Calculated properties

V2Ru3Ir3 [No. 6], Ru_V^{0} defect (site 1 of 2), 32-atom host supercell by r²SCAN => density of states within about 0.4 eV of the Fermi energy 0.796 states/eV per atom
LiGaPb2O6(10-10) slab [No. 162], 4.7-Å-thick slab by r²SCAN => mean nearest-neighbour distance 1.976 Å, distance between the top and bottom atomic planes of the slab 3.122 Å, shortest interatomic distance 1.887 Å
ZrIr2Cu [No. 123] by GGA-PBEsol => B0 242 GPa
TiMo [No. 59] by r2SCAN+rVV10 => theoretical E_gap 0.00 eV
BaSiF6(110) slab [No. 225], 6.0-Å-thick slab by HSE12+SOC => electron affinity χ 1.88 eV
LaAt3 [No. 63] by rVV10 => electron band mass 1.73 m_0
BaCuAs(001) slab [No. 198], 13.2-Å-thick slab by HSEsol => ionization potential (IP) 3.23 eV
ZnBr2 [No. 137], Cu_Zn defect, 1/8 substitution by HSE06+D3(BJ) => theoretical largest Eg near the Fermi energy 3.487 eV, theoretical ε(lowest unoccupied) − ε(highest occupied) 0.000 eV, cell spin magnetic moment 1 Bohr magnetons, maximum local spin moment 0.409 Bohr magnetons
ScHfNi, (001) surface slab, ~8 Å thick, indexed on the ordered crystal's axes, outermost Sc replaced by Si by HSE => work function 3.83 eV
Ti4VIr3 [No. 139] by r²SCAN => formation enthalpy -0.84 eV/atom
Zr4NbGa3(101) slab [No. 140], 4.7-Å-thick slab by HSE (remark: doubtful: it includes the strain energy of another functional's geometry) => surface formation energy 1.81 J/m²
Rb2N3I(100) slab [No. 127], 15.5-Å-thick slab by MS1 (remark: doubtful: it includes the strain energy of another functional's geometry) => surface formation energy 0.15 J/m²
Y2CoNiO6 [R-3], neutral Co vacancy, 40-atom cell by r²SCAN => cell spin magnetic moment 7.001 Bohr magnetons, maximum local spin moment 1.512 Bohr magnetons
Ir3Se2Te4(110) slab [No. 12], 11.6-Å-thick slab by r²SCAN => surface formation energy 1.15 J/m²
Hf6Sb2As, (10-10) film, about 13 Å thick (on the ordered crystal's own axes) by MGGAC => density of states within about 0.2 eV of the Fermi energy 0.574 states/eV per atom
LaCuZnGa2 [I-4m2], neutral Cu vacancy, 25-atom cell by DFT-LDA => density of states within about 0.4 eV of the Fermi energy 0.444 states/eV per atom
TaPt(110) slab [No. 129], 9.4-Å-thick slab by EAM (force field) => surface formation energy 1.98 J/m²
CaTiF6 [No. 225] by HISS => theoretical E_gap 8.18 eV
K3MoSe4 [No. 217] by TM => total magnetic moment per atom 0.12 μB per atom
ordered VSe0.25S0.75 [No. 6] by r²SCAN => density of states within about 0.4 eV of the Fermi energy 0.814 states/eV per atom, mixing energy relative to VS and VSe in the Pnma structure 16.70 meV atom⁻¹
Pd3Se(100) slab [No. 63], 7.7-Å-thick slab by HISS (remark: doubtful: it includes the strain energy of another functional's geometry) => surface formation energy 1.21 J/m²
BiInSb2Te6 [No. 8], I_Te defect (site 3 of 6), 1/18 substitution by rVV10 => density of states within about 0.4 eV of the Fermi energy 0.319 states/eV per atom
Ru4Al7Sb [No. 2], dopants far apart by r²SCAN => shortest Sb···Sb pair distance d_min 4.036 Å
Ti6N2O(10-10) slab [No. 162], 4.5-Å-thick slab by r²SCAN => surface formation energy 2.77 J/m²
AgCuF6(11-20) slab [No. 148], 5.2-Å-thick slab by PBEsol+U => maximum local spin moment 0.000 Bohr magnetons
Sr4Pt2Au [No. 166] by GGA-PBEsol => formation enthalpy -0.63 eV/atom
CaMgGa2 [No. 225] by PBE0 => theoretical largest Eg near the Fermi energy 0.499 eV, theoretical ε(lowest unoccupied) − ε(highest occupied) 0.499 eV
Ti2V2GeSi [P4mm], Mo substituting for V, 1 in 8 by PET-OMat-S (machine-learned potential) => substitutional energy 0.25 eV
ZrTiTe3 [No. 11] by HSE (remark: doubtful: it includes the strain energy of another functional's geometry) => formation enthalpy -0.96 eV/atom
Cs2ScCl5 [P4/mmm], S substituting for Cl (6-fold site), 1 in 20 by AM05 (remark: doubtful: it includes the strain energy of another functional's geometry) => substitutional energy 2.90 eV
BaAuGe [No. 194], Zn_Au defect, 1/8 substitution by r2SCAN+SOC (remark: doubtful: it includes the strain energy of another functional's geometry) => substitutional energy 0.38 eV
YSc4 [No. 139], Y_Sc^{0} defect (next to 12 Sc), 25-atom host supercell by GGA-PBEsol => density of states within about 0.4 eV of the Fermi energy 1.721 states/eV per atom